Computed values

triclinic Ta$_2$HfNbC$_2$ in P-1; vdW-DF2 (remark: doubtful: this method may have relaxed the cell to another structure than the given one); density of states within about 0.4 eV of the Fermi level 0.566 states/eV per atom
orthorhombic NbV$_3$Ni$_8$ in Immm, -0.5% biaxial strain in the (001) plane; DFT-PBEsol; density of states within about 0.4 eV of the Fermi level 0.753 states/eV per atom; energy relative to the unstrained cell 0.858 meV/atom; mean in-plane stress, positive in tension -2.469 GPa
trigonal ordered SnCd$_2$Se$_{0.5}$Te$_{2.5}$ in P3m1; DFT (LDA) (remark: doubtful: it includes the strain energy of another functional's geometry); energy of formation -0.28 eV per atom
hexagonal ruthenium sesquisilicide in P6$_3$/mmc; PET-OMat-S (machine-learned potential); lowest optical phonon at the zone centre (negative if imaginary) 94.95 cm⁻¹
tau-manganese aluminum, -0.8% biaxial strain in the (110) plane; DFT-r2SCAN; volume 13.3 Å³ per atom
cubic TiPdNiIn in F-43m; DFT-PBEsol; lowest optical phonon at the zone centre (negative if imaginary) 91.15 cm⁻¹
tetragonal Zr$_3$PdZn$_2$ in P4mm; r2SCAN+D3(BJ)-ATM+SOC; volume 18.4 Å³ per atom
triclinic HgGaCl$_4$ in P-1; r2SCAN+D3(BJ); energy of formation -1.19 eV per atom
orthorhombic Pd$_3$Ag in Pmm2; DFT-HSE06; density of states within about 0.2 eV of the Fermi level 0.676 states/eV per atom; mean Fermi velocity 4.200 10⁵ m/s
In2AlGa3P4Sb2 in Cm; DFT-HSE06; volume 24.9 Å³ per atom
TiTaNb2Mo4 in R-3m; WC; density of states within about 0.2 eV of the Fermi level 0.936 states/eV per atom
monoclinic CuAl$_2$Se$_3$Cl in Cm; DFT-PBEsol (remark: without LO-TO splitting); top optical phonon 459 cm⁻¹
gamma-indium monoselenide, -1% biaxial strain in the (0001) plane; rev-vdW-DF2; theoretical smallest direct gap 0.326 eV [measured: unstrained InSe (rhombohedral, R3m): smallest direct gap = 1.35 eV]
cubic Ti$_3$Si in Pm-3n, on the lattice of V3Si; WC; density of states within about 0.2 eV of the Fermi level 1.160 states/eV per atom
Cu2ZnI4 in I-42m; DFT-r2SCAN; lattice constant a 6.072 Å; lattice constant c 11.91 Å; density 5.294 g/cm³; mean distance to the nearest neighbour 2.616 Å; shortest distance from I to its first shell of neighbours 2.613 Å; longest distance from I to its first shell of neighbours 2.632 Å
tetragonal GaAl$_4$N$_2$P$_3$ in I-4m2; DFT (LDA); lowest optical phonon at the zone centre (negative if imaginary) 87.78 cm⁻¹
orthorhombic TiWPtAl$_3$ in Amm2; DFT-PBEsol; elastic Debye temperature 399.1 K
rhombohedral gold(III) fluoride in R-3m; DFT-r2SCAN; density 5.913 g/cm³; mean distance to the nearest neighbour 2.073 Å; lattice constant a 5.864 Å; lattice constant c 7.184 Å; mean distance from the Au site to its 6 nearest neighbours 2.073 Å [measured: AuF3 (hexagonal, P6122): density = 6.75 g/cm³ (298 K)]
tetragonal Ta$_3$Cr in P4/mmm, on the lattice of Ta3W; BLYP (remark: doubtful: the cells may be in different spin or electronic states, so their differences needn't come from the stated change); net moment 0.26 μB per atom
cubic NaMgIrH$_6$ in F-43m; MACE-MPA-0 (machine-learned potential); bulk modulus 62 GPa
tetragonal ruthenium tetroxide in I-42m, at 3 GPa; HSE06+D3; theoretical smallest direct gap 3.704 eV
monoclinic Ag$_2$CS$_3$ in P2$_1$/m; HSE06+D3(BJ); volume 19.5 Å³ per atom
tetragonal NaLiS in P4/nmm; PBE0@PBE; theoretical smallest direct gap 4.917 eV
monoclinic CdSn$_2$IBr$_5$ in Cm; DFT (LDA) (remark: doubtful: it includes the strain energy of another functional's geometry); energy of mixing from CdSn2I6 and CdSn2Br6 in the C2/m structure 22.25 meV/atom
tetragonal ZrIr$_2$Zn in P4/mmm, +1.5% biaxial strain in the (110) plane; DFT-HSE06; density of states within about 0.2 eV of the Fermi level 0.175 states/eV per atom; mean Fermi velocity 5.552 10⁵ m/s; energy relative to the unstrained cell 8.898 meV/atom; mean in-plane stress, positive in tension 5.919 GPa
YCuNiGe2 in I-4m2; DFT-r2SCAN; volume 16.3 Å³ per atom
orthorhombic ordered Al$_{0.75}$Ga$_{0.25}$P$_{0.25}$As$_{0.25}$Sb$_{0.5}$ in Amm2; TM; volume 24.9 Å³ per atom
orthorhombic cadmium stannate in Pbam, -1.2% biaxial strain in the (100) plane; DFT-PBEsol (remark: without LO-TO splitting); top optical phonon 591 cm⁻¹
tetragonal Ni$_2$AgZn in P4/mmm, at 6 GPa; r2SCAN+rVV10; theoretical band gap 0.00 eV
trigonal GaSiCN in P3m1, on the lattice of AlSiCN; MS2; theoretical smallest direct gap 3.479 eV
orthorhombic LaYPdCu in Amm2; DFT-PBEsol; energy of formation -0.49 eV per atom
tetragonal SrMgZnGa$_2$ in I-4m2, at 1 GPa; HISS; lowest optical phonon at the zone centre (negative if imaginary) 99.19 cm⁻¹